DFT results

HSE06+D3 run on TiZrCl4Br4 [P2], SL with (m, n) = (1, 1) finished: mean interatomic distance between titanium and its 6 nearest neighbouring atoms = 2.419 Å